Compound & Symmetry & Case & experimental value & Method & Remark & Result \\
\hline
monoclinic Pb$_3$ZrTi$_2$O$_9$ & No. 6 & strained +3% in shear between [100] and [010] & - & r²SCAN & - & strain energy per atom 2.151 meV/atom; shearing stress 1.798 GPa \\
suredaite (PbSnS$_3$) & - & - & - & GGA-PBEsol & doubtful: it includes the strain energy of another functional's geometry & formation energy -0.5 eV/atom \\
cubic CsSrBr$_3$ & No. 221 & in the CsCaBr$_3$ lattice & - & GGA-PBEsol & without LO-TO splitting & top zone-centre optical mode 235 cm⁻¹ \\
TiSnSe4 & Imma & -2.25% biaxial strain in the (001) plane, other dimensions held & - & GGA-PBEsol & - & mean NN distance 2.572 Å; d$_{min}$(Sn–first shell) 2.675 Å; longest Sn–neighbour distance in the first coordination sphere 2.750 Å \\
hexagonal NbMoSe$_2$Te$_2$ & No. 187 & - & - & PBE+D3(BJ) & - & mass density 7.469 g/cm3; mean NN distance 2.663 Å; lattice constant a 3.395 Å; cell parameter along the c axis 13.40 Å; mean bond length between the Nb site and its 6 nearest neighbours 2.773 Å \\
InGa2Al3Sb6 & Cm & - & - & B3LYP & - & calculated smallest valence-to-conduction band gap at the same k-point 1.400 eV \\
CoO$_2$ & - & freestanding sheet, ε$_{yy}$ = +3.2%, other strain components zero, y in-plane and ⊥ shortest lattice vector & - & LDA & - & DOS near E$_F$ (about ±0.2 eV) 0.822 states/eV per atom \\
Mo4Se4TeS3 & Cm & +3% uniaxial strain along [100] & - & GFN1-xTB (tight binding) & - & calculated smallest valence-to-conduction band gap at the same k-point 1.147 eV \\
Al3GaSe6 & R3 & - & - & PBE0@PBE & - & calculated E$_g$ 2.1 eV \\
cubic Cu & No. 225 & - & bulk modulus 140 GPa (fcc) & GGA-PBEsol & - & compression modulus 160 GPa \\
tetragonal CdGa$_2$O$_4$ & No. 82 & - & - & r²SCAN & - & electron band mass 0.28 mₑ \\
InGaS2 & P4/mmm & - & - & RPBE & - & formation energy -0.4 eV/atom \\